Q: What does DFT-HSE06 give for a pair made of the F interstitial and N substituting for O (F_i–N_O) in low quartz (silicon dioxide) (charge +1, spin 1/2, about C1 symmetry, nucleus: O with 2 Si at 1.59 to 1.63 Å, 2.64 Å from the atom with the most spin)?
A: The isotropic hyperfine interaction with the oxygen-17 nucleus is -4.02 MHz, the electron–nuclear dipolar coupling constant T for ¹⁷O (A∥ = A_iso + 2T) is -2.51 MHz, the electric quadrupole interaction constant eQV_zz/h of O-17 is -5.29 MHz, the electric field gradient asymmetry parameter is 0.18, the N↑ − N↓ in the atom's Voronoi cell is 0.012 electrons and the integrated s spin density inside the atomic PAW sphere is 0.001 electrons.